DFT results

Zn3CuFe (#11) / DFT (r2SCAN) / heat of formation -0.01 eV/atom